Simulation summary

Within PBE, CoMnGe (space group P63/mmc) is found to have an energy of formation of -0.16 eV/atom. WSi2 (space group Fm-3m) was studied in PET-OMat-S (machine-learned potential), where its energy of formation equals 0.52 eV/atom. Experiment gives WSi2 (I4/mmm) a formation enthalpy of -22.168 kcal/mol, or -0.32043 eV/atom (298 K). CrRbAsO4 (space group P-1) was studied in PBE+U, where its energy of formation equals -1.97 eV/atom. Within r2SCAN, Al2Ag2CoTi (space group Amm2) (remark: doubtful: it includes the strain energy of another functional's geometry) is found to have an energy of formation of -0.05 eV/atom.